DFT results

a-InGaZnO4 (low density, 5.53 g/cc), O atom (bonded to 2 In and 1 Ga; 1.93 Å from the defect) at an O vacancy (charge 0; the missing O was bonded to 2 In and 1 Ga; nearest metals Ga at 1.2 Å, In at 1.8 Å, In at 2.6 Å, Ga at 3.3 Å and Zn at 3.6 Å) | HSE06 on r²SCAN geometries (remark: such values missed their lab check; a learned potential made the glass) | ¹⁷O quadrupolar coupling constant C_Q: 5.93 MHz